DFT results

## 3C-SiC (space group F-43m), Ag on C's site, charge +3
r2SCAN + T-matrix results
remark: not checked against measurements; the defect's scattering is probably a little low; a weak resonance can come from the cell's size
resonance frequency for phonon scattering: 2.2 THz